crystal & symmetry & case & functional & remark & result \\
\hline
gas-phase electron-impact dissociative ionization e + CHF=CF → C$_{2}$HF⁺ + F + 2e & - & parent molecule: 1,2-difluorovinyl radical & ωB97M-V//ωB97X-D3(BJ) & not checked against measurements & thermochemical threshold energy at 0 K 13.35 eV \\
rutile TiO2 with 1 Mg for Ti and 1 O vacancy in 8 formula units & - & lowest arrangement found, (110) film clamped to the lattice of MoO2, space group P1, the ideal rutile cell's axes a ≤ b, single domain at 0 K and fixed strain & r²SCAN+rVV10 with PBEsol's Born charges and ε∞ & this method missed its lab check; for one orientation of the dopants; the cell is polar, so this may be a frozen ferroelectric's response; undoped rutile TiO2 comes out much too soft & lowest principal static permittivity 36.0; middle principal static permittivity 37.1; highest principal static permittivity 53.5 \\
tetragonal zirconium oxide & - & B$_\text{O}$, with the pure elements as reservoirs & rev-vdW-DF2 with HSE06 band edges & an unsure finite-size correction; not checked against measurements & formation energy with Fermi level in mid gap 1.02 eV; most stable charge with Fermi level in mid gap 5 e \\
InGaZnO4 & P2/m & Sb on Ga's site, with its cations ordered, net spin 1 μB at charge +1 and 0 μB at charge 0 & HISS & one charge is never the lowest (negative U); such values missed their lab check & emission width at 0 K (hole capture at charge 0) 0.50 eV \\
gas-phase dissociation TeEtF⁺ → TeF⁺ + C2H5 & - & - & ωB97M-V//ωB97X-D3(BJ) & not checked against measurements & dissociation energy at 0 K 3.07 eV \\
initially unpassivated RuAl(110) with chlorine adsorbed to an areal density of 16.0 atoms/nm² & - & removal of one surface atom as Ru(g), 1.00 nm² cell & RPBE//r²SCAN+rVV10 & not checked against measurements; a rebuilt layer, which a real surface needn't reach; an upper bound; r2SCAN+rVV10's magnetism here may be an artefact & removal energy (at the easiest site found, with any ligands taken from the surface) 5.83 eV \\
ScAuSi & P-6m2, no. 187 & r2SCAN structure & hybrid DFT (HSE06) & - & mean Fermi velocity 5.72 ×10⁵ m/s \\
amorphous-phase Ta$_{30}$Al$_{45}$C$_{25}$ & - & melt-quenched & DFT (PBEsol) & some light atoms bonded to each other; a learned potential made the glass & density of states at the Fermi level 0.39 states/(eV atom) \\
amorphous Ga-Zn mixed oxide with a molar Ga-to-Zn ratio of 5:1 & - & O atom (bonded to 3 Ga; 3.38 Å from the defect) at an O vacancy (charge +2; the missing O was bonded to 2 Ga and 1 Zn; nearest metals Ga at 2.0 Å, Zn at 2.4 Å, Ga at 2.9 Å, Ga at 3.0 Å and Ga at 3.1 Å) & DFT (r2SCAN) & not checked against measurements; a learned potential made the glass; includes a lasting rearrangement of the glass; without the cell's charged background, about 0.2 eV higher per unit of positive charge; with the core hole its sign may differ & initial-state O 1s binding-energy shift (relative to its element's mean in the defect-free film) 0.84 eV; initial-state O 1s binding-energy shift (relative to the same atom without the defect) 0.42 eV \\
gas-phase dissociative electron attachment e⁻ + V(O)Me3 → V(O)Me2 + CH3⁻ & - & - & ωB97M-V//ωB97X-D3(BJ) & not checked against measurements & thermochemical threshold energy at 0 K 2.28 eV \\
a-SiN:H with 20 at.% H (Si$_{44}$N$_{62}$H$_{26}$ model) & - & reaction Si-N + CH3OH → Si-OCH3 + H-N of one molecule with one Si-N bond, at one 1.76 Å bond picked as typical, with the attacked Si bonded to 4 N, and the leaving N to 3 Si at angles of 120° and 122° to the bond & rev-vdW-DF2 on r²SCAN+rVV10 geometries & not checked against measurements; the glass is a bond-switching model; other bonds change too; includes a lasting rearrangement of the glass & energy of the molecule beside the bond before it reacts (relative to the free gas and the empty glass) 0.74 eV \\
P + SiH$_{3}$ dissociation channel of the isolated P(SiH$_{3}$) molecule & - & - & CCSD(T)//ωB97X-D3(BJ) & not checked against measurements & bond dissociation energy at 0 K 2.54 eV \\
β-Si3N4 & P63/m & interstitial N, charge +2, spin 1/2, about Cs symmetry & PBEsol on HSE06 geometries & - & net spin on all the N atoms 0.91 electrons; net spin on all the Si atoms 0.09 electrons \\
isolated yttrium atom on a free-standing hexagonal BN monolayer with a quadruple vacancy, formed by removing one B atom and the three atoms bonded to it & - & - & RPBE on r²SCAN+rVV10 geometries & not checked against measurements; leaving the opening costs more & barrier to pass through the sheet from where it lands 0.11 eV \\
gas-phase reaction SbH2(OMe) → SbH3 + HCHO & - & - & CCSD(T)//PBE0-D3(BJ) & not checked against measurements & reaction enthalpy at 298 K 83.1 kJ/mol \\
gaseous TaH2Cl2 & - & name: dichlorodihydridotantalum & ωB97M-V without VV10//ωB97X-D3(BJ) & not checked against measurements & mean static electronic polarizability 10.8 Å³ \\